| compound | space group | system | functional | remark | ¹¹⁵In isotropic hyperfine constant [MHz] | ¹¹⁵In dipolar hyperfine coupling T (A∥ = A_iso + 2T) [MHz] |
|---|---|---|---|---|---|---|
| bixbyite In₂O₃ | Ia-3 | Os(In) center, charge +3, spin 1, on the In site with 6 O at a mean 2.19 Å, about C2 symmetry, nucleus: In with 6 O at 2.10 to 2.38 Å, 3.92 Å from the atom with the most spin, mean of 2 alike | hybrid DFT (HSE06) | the isotropic part lacks core polarization | 6.31 | 0.41 |